Q: What does RPA@r2SCAN give for HfZrN2 (space group R-3m)?
A: The formation energy from the elements is -1.8 eV/atom.

Task: estimate the vdW-DF-cx result for Mg2ZnCdIn2 (space group P-4m2).
Answer: density of states N(E) averaged over approximately EF ± 0.4 eV 0.345 states/eV per atom

Task: estimate the DFT-r2SCAN result for Y2LuGaO (space group P4/mmm) (at a pressure of 15 GPa).
Answer: length of lattice vector a 4.500 Å, lattice constant c 4.372 Å, ρ_calc 8.227 g/cc, average nearest-neighbor distance ⟨dNN⟩ 2.402 Å and Ga-site bond length averaged over the 12 nearest neighbours 3.152 Å

Task: estimate the optB88-vdW result for Ba2Zn2OSe2F2 (space group I4/mmm).
Answer: formation energy from the elements -2.3 eV/atom